compound  space group  method  average linear thermal expansion coefficient at 100 K [ppm/K]  average linear thermal expansion coefficient at 200 K [ppm/K]  average linear thermal expansion coefficient at 300 K [ppm/K]  average linear thermal expansion coefficient at 400 K [ppm/K]  average linear thermal expansion coefficient at 500 K [ppm/K]  average linear thermal expansion coefficient at 700 K [ppm/K]
GdTa7O19  P-6c2  r²SCAN  3.2  4.8  5.8  6.4  6.8  7.1
FeGa3 (iron trigallide)  P4_2/mnm  r²SCAN  4.9  7.9  8.8  9.1  9.3  9.5